{"formula": "intermetallic Ir2Co3Ag", "sg": "P3m1", "xc": "PET-OMat-S (machine-learned potential)", "lowest ω_opt(Γ) (< 0 if imaginary) [cm-1]": 47.11}
{"formula": "calcium gallium oxide (CaGa4O7)", "sg": "C2/c", "case": "+2.4% [100] uniaxial strain, lateral dimensions fixed", "xc": "r2SCAN", "E_strain [meV/atom]": 3.456, "uniaxial stress (+ tensile, − compressive) [GPa]": 3.581}